Computed values

transition-state theory on optB88-vdW//r2SCAN+rVV10 (no better than guessing on published processes) gives the initial uptake of tetrakis(dimethylamido)molybdenum with no inhibitor on Si(100)-(2×1), with one H on each dimer atom versus amorphous SiO2 with 4.1 OH per nm² (precursor at 10 Pa) (remark: r2SCAN+rVV10 missed its lab check on sticking probabilities; first steps on ideal surfaces, not a film's selectivity; one patch of a glass that a learned potential made; the slab has a lower form; this approach missed its lab check on selectivity; uptake on H-terminated Si may be too high; uptake on SiO2 may be too high) a common logarithm of the H-terminated Si to SiO2 uptake-rate ratio at T = 150 °C of -4.2, a common logarithm of the H-terminated Si to SiO2 uptake-rate ratio at T = 250 °C of -4.4 and a common logarithm of the H-terminated Si to SiO2 uptake-rate ratio at T = 350 °C of -4.5.
HSE06 on r2SCAN geometries gives an In atom (bonded to 6 O; 3.97 Å from the defect) at an O vacancy holding one H (charge -1; as H on metal; the missing O was bonded to 2 Ga and 1 Zn; nearest metals Ga at 1.9 Å, Zn at 2.5 Å, Ga at 2.9 Å, Ga at 3.1 Å and In at 3.6 Å) in amorphous InGaZnO4 (remark: such values missed their lab check, which had only other elements; a learned potential made the glass; metals trap two of the electrons, and in HSE06 such forms are almost never as stable as charge +1; includes a lasting rearrangement of the glass) a ¹¹⁵In NQCC (C_Q) of 203 MHz.
LAK on r2SCAN geometries gives a Zn atom (bonded to 5 O; 3.65 Å from the defect) at interstitial H (charge -1; as H on metal; nearest metals In at 1.8 Å, Zn at 1.8 Å, Ga at 2.8 Å, In at 2.9 Å and Zn at 3.0 Å) in amorphous phase of In-Ga-Zn-O with 4:2:3 cation stoichiometry (remark: such values missed their lab check; a learned potential made the glass; usually not the lowest form at this charge) a ⁶⁷Zn NMR quadrupolar coupling parameter C_Q of -24.2 MHz.
r2SCAN+rVV10//rev-vdW-DF2 gives SiF* + H* → HF* + Si* on an Si-terminated tetragonal-phase MoSi2(112) slab (remark: the same calculation in rev-vdW-DF2 missed its lab check; the surface itself rearranges) an activation barrier from reactants adsorbed at infinite separation of 2.33 eV.
HSE06-D3(BJ)//r2SCAN+rVV10 gives the etch step *Sr + *OH + HF(g) + NH3(g) → *Sr-F + H2O(g) + NH3(g) (HF turning OH into H2O, with NH3 as the proton's relay, with its F going to Sr) on hydroxylated tetragonal SrTiO3(001), SrO-ended, with 3.3 OH that bridge two Sr and 3.3 lattice OH per nm² (1.21 nm² cell) (remark: not checked against measurements; a barrierless path may exist; a higher saddle may lie on the way; the saddle covers only a later part of the step; the saddle may be that of another motion; the surface is metastable, as it has a lower form) an activation barrier relative to the initial state of 0.04 eV, an ETS − E_separated reactants of -1.56 eV and an overall activation energy with desorption included, taken as the largest climb from any state to a later one of 1.25 eV.
ωB97M-V//ωB97X-D3(BJ) gives the gas-phase dissociative electron attachment e⁻ + Si(iPr)4 → Si(iPr)3⁻ + iPr (remark: not checked against measurements) a minimum energy thermochemically required for the reaction at 0 K of 2.43 eV.
LDA on PBEsol geometries gives non-crystalline Mo72N18O10 (melt-quenched) (remark: a learned potential made the glass) a density of states at the Fermi level of 0.63 states/(eV atom).
r2SCAN+rVV10 predicts that the B2H6 adsorption complex on clean Rh(111) (coverage 1.01 per nm², reacted: split into B2H5 (on Rh) and H (on Rh), 2 B-H bonds opened) has a ΔEc,nl on adsorption (nonlocal dispersion term) of -0.41 eV.
PBEsol on HSE06 geometries gives Si-site Mg in 4H-silicon carbide (4H polytype, charge +1, spin 3/2, on the quasi-cubic site of Si, about C3v symmetry, nucleus: C with 4 Si at 1.88 to 1.90 Å, 2.91 Å from the atom with the most spin, mean of 6 alike) an isotropic HFCC for ¹³C of 2.46 MHz, a ¹³C anisotropic hyperfine parameter b (A∥ = a + 2b) of 2.14 MHz and a ∫(ρ↑ − ρ↓) dV over the atom's Voronoi cell of 0.070 electrons.
r2SCAN meta-GGA gives Li diffusion via vacancies in HfN (hafnium nitride) [Fm-3m, cubic] (on Hf's site, paired with a vacancy of Hf) (remark: this method missed its lab check) an Ea for diffusion at constant cv of 3.70 eV.
r2SCAN+rVV10 gives AlMe3 adsorbed on a free monolayer of MoSe2 (coverage 0.66 per nm², intact) a shortest Al-Se bond length between adsorbate and surface of 2.94 Å.
rev-vdW-DF2//r2SCAN+rVV10 gives the reaction thiophene → C4H3S* + H* (by C-H scission) on clean tungsten (110) surface (1.13 nm² cell) (remark: not checked against measurements) a ΔE_rxn (separated reactants → adsorbed products) of -2.89 eV.
HSE06 hybrid DFT gives a defect pair of O-site F and H at an interstitial site in alpha-quartz silica [P3_221, trigonal] (in its lowest form at each charge) (remark: the pair may not be bound; not checked against measurements) a formation enthalpy change ΔHf of the defect (q = +2, EF = E_VBM) at -1.5% hydrostatic volumetric strain of -24 meV, a formation enthalpy change ΔHf of the defect (q = +2, EF = E_VBM) at +1.5% hydrostatic volumetric strain of 35 meV, a change in defect formation energy at -2% biaxial strain in the (001) plane for charge state +2, with the Fermi level at the VBM of -61 meV, a change in defect formation energy at +2% biaxial strain in the (001) plane for charge state +2, with the Fermi level at the VBM of 104 meV, a strain-induced shift in formation energy for the lowest-energy defect orientation, uniaxial stress along [100], -1% strain, q = +2, EF = E_VBM of -48 meV and a strain-induced shift in formation energy for the lowest-energy defect orientation, uniaxial stress along [100], +1% strain, q = +2, EF = E_VBM of 19 meV.
PBE0-D3(BJ)/SMD//B3LYP-D4 with no outer waters gives the aqueous conversion of [Cu(C10H12N2O8)]²⁻ (distorted octahedral, doublet, ligand bound by 2 amine N and 4 carboxyl O) to [Cu(C10H12N2O8)(H2O)]²⁻ (square pyramidal, doublet, ligand bound by 2 amine N and 2 carboxyl O) (balanced by liquid water; ligand, in any protonation state: ethylenediaminetetraacetate) (remark: not checked against measurements) a change in standard Gibbs free energy at 25 °C of 22.6 kJ mol⁻¹.
CCSD(T)//ωB97X-D3(BJ) gives dissociative electron attachment to gas-phase Ti(NH2)3 producing Ti(NH2)2⁻ and NH2 (remark: not checked against measurements; spin-contaminated) a minimum energy thermochemically required for the reaction at 0 K of 3.72 eV.
scalar-relativistic r2SCAN gives an isolated W⁰–Re⁰ atom pair (lowest electronic state found, positive if the Re end is positive) a dipole moment function μ(R) at R = 1.6 Å of -0.35 D, a dipole moment function μ(R) at R = 1.8 Å of -0.46 D and a dipole moment function μ(R) at R = 2 Å of -1.36 D.
transition-state theory with Eckart tunneling on ωB97M-V//ωB97X-D3(BJ) gives the gas-phase ligand-exchange reaction Ga(CH3)3 + SiH2Cl2 → Ga(CH3)2Cl + SiH2ClCH3 (remark: not checked against measurements) a common logarithm of the limiting high-pressure reaction probability per collision at 100 °C of -19.1, a common logarithm of the limiting high-pressure reaction probability per collision at 200 °C of -16.3, a common logarithm of the limiting high-pressure reaction probability per collision at 300 °C of -14.4 and a common logarithm of the limiting high-pressure reaction probability per collision at 400 °C of -13.0.
a collision-limit estimate on r2SCAN-D4//PBE0-D3(BJ) gives the gas-phase reaction SiMe3(OEt) → SiMe2(OEt) + Me (remark: not checked against measurements) an upper limit of log10 k∞ (k∞ in s⁻¹) at 200 °C of -20.8, an upper limit of log10 k∞ (k∞ in s⁻¹) at 300 °C of -13.8 and an upper limit of log10 k∞ (k∞ in s⁻¹) at 400 °C of -9.0.
HSE06 hybrid DFT predicts that a substitutional Nb atom in diamond cubic silicon (charge 0, spin 1/2, about D2d symmetry, nucleus: Nb with 4 Si at 2.51 to 2.52 Å, part of the defect and with the most spin) (remark: transition-metal guests' couplings missed their lab check; much of the isotropic part may be the PAW potential's error; the PAW potential put a test molecule's isotropic part far off; the orbital term is left out, and may be large) has a ⁹³Nb principal hyperfine coupling constant of smallest magnitude of 32.0 MHz, an intermediate-magnitude principal value of the ⁹³Nb hyperfine tensor of 32.0 MHz, a ⁹³Nb HFC principal value (largest in magnitude) of -159 MHz and a core-polarisation (CP) term in the isotropic HFCC of niobium-93 of -33.2 MHz.
HISS predicts that Cl-decorated O vacancy near the interface of amorphous SiO2 on amorphous InGaZnO4 (3.3 Å into the amorphous InGaZnO4 from interface 1) (remark: one site in one model; includes a wider rearrangement of the stack; a lower structure may be missing; not checked against measurements) has a passivation energy with respect to molecular Cl2 for EF at midgap of amorphous InGaZnO4 (exothermic < 0) of 0.33 eV and a passivation reaction energy at the midgap Fermi level of amorphous InGaZnO4, HCl consumed and 1/2 H2 formed (negative if exothermic) of 1.34 eV.
detailed balance with unit sticking on r2SCAN+rVV10//rev-vdW-DF2 predicts that the Al(CH3CH(CH3)O)(CH3)2 adsorbate on a γ-TiAl(110) slab with a terminating Al layer (remark: the same calculation in rev-vdW-DF2 missed its lab check on binding energies; the slab's lower magnetic state isn't used) has a log10 of the rate constant for desorption in s⁻¹ at 200 °C of -2.7, a log10 of the rate constant for desorption in s⁻¹ at 300 °C of 1.1 and a log10 of the rate constant for desorption in s⁻¹ at 400 °C of 3.8.
RPBE//r2SCAN+rVV10 predicts that the reaction Hf(NMe2)3* → Hf(NMe2)2* + NMe2* (further dissociation; following Hf(NMe2)4 → Hf(NMe2)3* + NMe2*; the grafted Hf is bonded to one N of the surface) on bare β-Si3N4(0001) surface (1.50 nm² cell) (remark: not checked against measurements; other bonds change too; the initial surface has a lower form) has a net energy change on reaction, ΔE of 0.68 eV.
rev-vdW-DF2 gives CH2NH(ads) on nitrogen-terminated ε-TaN(10-11) a minimum adsorbate–surface C–Ta distance of 2.26 Å, a minimum adsorbate–surface N–Ta distance of 2.15 Å, a C-H bond length of the adsorbed species of 1.10 Å, a C-N bond length of the adsorbed species of 1.46 Å and a N-H bond length of the adsorbed species of 1.02 Å.
PBEsol ΔSCF on HSE06 geometries gives a Si atom (bonded to 3 O at 1.64 to 1.65 Å and 1 Si at 2.41 Å; 1.4 Å from the defect's centre; 0.8 Å into the amorphous SiO2 from the interface) at an O vacancy (charge 0; 2.1 Å into the amorphous SiO2 from the interface) in a stack of o-phase Hf0.5Zr0.5O2(100) on an amorphous SiO2 layer (remark: atoms' shifts narrowly missed their lab check; one small model of the interface; the alloy is an ordered stand-in; the frozen core made Si's shifts 12% too large in test molecules) a Si 2p CLS vs. mean BE inside defect-free a-SiO2 of -1.10 eV, an initial-state component of the Si 2p binding-energy shift, referenced to the average peak position inside the pristine a-SiO2 of -0.20 eV and a Si 2p binding energy shift arising from final-state effects, relative to the average line inside the amorphous SiO2 in the absence of the defect of -0.90 eV.